- InGaZnO4 (P2/m), Li on Zn's site next to N on O's site, Ga and Zn ordered in rows, charge +3, spin 1/2, on the O site with 2 Ga and 2 Zn at a mean 1.99 Å, about C1 symmetry, nucleus: Ga with 5 O at 1.84 to 2.11 Å, 2.67 Å from the atom with the most spin: PBEsol on HSE06 geometries (remark: the isotropic part lacks core polarization) isotropic hf interaction constant a of ⁶⁹Ga 69.4 MHz, axial hyperfine coupling constant b of ⁶⁹Ga (with A∥ = a + 2b) 4.34 MHz
- wurtzite GaN (P63mc), interstitial Ti, charge +3, spin 1/2, about Cs symmetry, nucleus: Ga with 4 N at 1.91 to 2.01 Å, 2.81 Å from the atom with the most spin: DD-PBE0 on HSE06 geometries (remark: the isotropic part lacks core polarization) isotropic hf interaction constant a of ⁶⁹Ga 39.4 MHz, axial hyperfine coupling constant b of ⁶⁹Ga (with A∥ = a + 2b) 1.27 MHz
- cubic gallium arsenide, H_i-Va_As pair, charge +1, spin 1/2, about Cs symmetry, nucleus: Ga with 4 As at 2.45 to 2.47 Å, 4.09 Å from the atom with the most spin, mean of 2 alike: PBEsol on HSE06 geometries (remark: this charge is never the stable one; the isotropic part lacks core polarization) isotropic hf interaction constant a of ⁶⁹Ga 83.0 MHz, axial hyperfine coupling constant b of ⁶⁹Ga (with A∥ = a + 2b) 3.67 MHz
- β-gallium(III) oxide, Va_Ga-Ge_Ga pair, charge -1, spin 1/2, on the Ga site with 4 O at a mean 1.84 Å and the Ga site with 4 O at a mean 1.84 Å, about Cs symmetry, nucleus: Ga with 4 O at 1.84 Å, 4.23 Å from the atom with the most spin: PBEsol on HSE06 geometries (remark: this charge is never the stable one; the isotropic part lacks core polarization) isotropic hf interaction constant a of ⁶⁹Ga -9.90 MHz, axial hyperfine coupling constant b of ⁶⁹Ga (with A∥ = a + 2b) 3.41 MHz